Computed values

TiS3 (Cmcm), sheet, 1 layer | HISS | theoretical lowest direct band-gap energy E_dir: 1.472 eV | directional harmonic mean hole mass ⟨1/mh*⟩⁻¹: 0.424 m₀ [experimental value: bulk TiS3 (P21/m): band gap 1.3 eV]
WYN3 (P21/m), substitutional Ca on the Y site (Ca(Y)), substituted fraction x = 1/8 | WC | theoretical largest gap near EF: 1.444 eV | theoretical E_gap (HOMO-LUMO): 0.000 eV
HfNbSnS6 (P312), sheet, 1 layer | HSEsol | average DOS within approximately ±0.2 eV of the Fermi level: 0.146 states/eV per atom
Ga3Cu3SiSe8 (P-4), substitutional Mn on the Cu site (Mn(Cu)) (site 2 of 2), substituted fraction x = 1/6 | DFT (LDA) (remark: doubtful: the moment doesn't fit the electron count, so bands are partly filled on this k-mesh) | total spin magnetic moment of the cell: 4.218 μ_B | maximum site-projected spin moment: 4.086 μ_B
Sb2SeTe2 (P-1) | r²SCAN+D4+SOC (remark: doubtful: it includes the strain energy of another functional's geometry) | E_form: -0.16 eV/atom
La6GeBi2Te3 (C2/m), neutral Ge antisite on the Te site (Ge(Te)) (site 2 of 2), 36-atom supercell | DFT-r2SCAN | mean radial displacement of the defect's first coordination shell (positive outward): -0.163 angstrom | maximum host-atom displacement Δr_max: 0.215 angstrom
HfAs (R3m), Ta substituting for Hf (site 2 of 2), 1 in 14 | SOGGA | energy of substitution: 1.53 eV
Nb2HfCN2 (I4mm) | DFT-PBEsol | average DOS within approximately ±0.4 eV of the Fermi level: 0.306 states/eV per atom
Ba3MgAg2 (P4/mmm) | DFT-PBEsol | E_form: -0.14 eV/atom
ordered AlAs0.75Sb0.25 (Amm2), neutral vacant Sb site (Va(Sb)), relative to the pure elements, supercell of 48 atoms | DFT-r2SCAN | E_f: 3.31 eV
YMn3Al4O12 (Im-3), Pb substituting for Mn, 1 in 6 | DFT-PBEsol (remark: not the ground state) | energy of substitution: 3.45 eV
CuSrGe2 (P21/m) | GAM | average DOS within approximately ±0.4 eV of the Fermi level: 0.368 states/eV per atom
dihafnium sulfide (P-3m1) | PET-MAD-S 1.6 (machine-learned potential) | volume per atom: 19.3 Å³/atom
Hf3NiGe2 (Pnma), (100) surface, 10.6 Å film | PBEsol+DMFT | largest long-lived d-shell local moment in the paramagnetic state: 0.054 μ_B | maximum short-time (τ = 0) d-shell moment: 1.036 μ_B | mass enhancement factor: 1.044
SrCrMn2F8 (Cmmm), (100) surface, 10.5 Å film | DFT-HSE06 (remark: not the ground state) | theoretical E_gap: 2.43 eV
Lu2O3 (R-3c), (0001) surface, 9.8 Å film | mTASK (remark: doubtful: the result may have an error that comes from the set-up or the analysis) | theoretical lowest direct band-gap energy E_dir: 2.873 eV [experimental value: bulk Lu2O3 (cubic, Ia-3): band gap 5.8 eV]
SiN2 (Pa-3), substitutional Pt on the Si site (Pt(Si)), 12.5% Pt-doped | TPSS | theoretical largest gap near EF: 3.594 eV | theoretical E_gap (HOMO-LUMO): 3.594 eV
manganese aluminum (Pm-3m), substitutional Be on the Al site (Be(Al)), substituted fraction x = 1/16 | PBEsol+DMFT | largest long-lived d-shell local moment in the paramagnetic state: 2.592 μ_B | maximum short-time (τ = 0) d-shell moment: 2.981 μ_B
Ni2Co (C2/c) | DFT-HSE06 | net spin moment: 1.15 Bohr magnetons per atom
tetragonal ReCaBa2O6, substitutional Ta on the Re site (Ta(Re)), substituted fraction x = 1/4 | PET-OMAD-S (machine-learned potential) | energy of substitution: -4.76 eV
Al2In4N3AsP2 (R3) | DFT-r2SCAN | E_form: -0.19 eV/atom
Ga5Al3N7P (Cm) | DFT (LDA) | theoretical E_gap (HOMO-LUMO): 0.086 eV
dicalcium stannate(100) (Pbam), 8.6 Å slab | DFT-PBEsol | theoretical lowest direct band-gap energy E_dir: 1.829 eV [experimental value: bulk Ca2SnO4 (Pbam): band gap 5.05 eV]
BaLa4 (I4/mmm), (101) surface, 11.0 Å film | DFT-r2SCAN | vacuum work function: 2.75 eV
GaCo2Nb2Sb (I-42d) | SevenNet-l3i5+D3(BJ) (machine-learned potential) | elastic stiffness constant C44: 26.98 GPa | polycrystalline Poisson's ratio ν (Hill average): 0.395 | isotropic aggregate VP: 5.269 km s⁻¹ | transverse acoustic velocity vT in polycrystalline form: 2.192 km s⁻¹ | θD from the mean sound velocity: 289.7 K
Co6Zr2B (Fm-3m), substitutional Fe on the Co site (Fe(Co)), substituted fraction x = 1/24 | DFT-PBEsol | energy of substitution: 0.46 eV
In4CuAu (P4/mmm) | optB86b-vdW | average DOS within approximately ±0.4 eV of the Fermi level: 0.356 states/eV per atom
ZnPt2Sc (P4/mmm) | DFT-PBEsol | average DOS within approximately ±0.2 eV of the Fermi level: 0.267 states/eV per atom | mean carrier speed at the Fermi energy: 7.769 10⁵ m/s
IrSr2O3(100) (Immm), 5.5 Å slab | DFT-HSE06 (remark: doubtful) | vacuum work function: 3.31 eV
Ru2Si (C2/m) | PET-OMAD-S (machine-learned potential) | E_form: -0.38 eV/atom
MoNi9Al2 (P4/mmm) | MACE-MPA-0 (machine-learned potential) | Hill shear modulus: 97.55 GPa | Young's modulus E in the Hill approximation: 251.3 GPa | elastic stiffness constant C11: 273.7 GPa | elastic stiffness constant C12: 157.1 GPa | elastic stiffness constant C13: 155.1 GPa | elastic stiffness constant C33: 295.9 GPa
Y6SiTe3S2 (C2/m), neutral Si-on-Te antisite (site 2 of 2), 36-atom cell | DFT-r2SCAN | mean radial displacement of the defect's first coordination shell (positive outward): -0.231 angstrom | maximum host-atom displacement Δr_max: 0.251 angstrom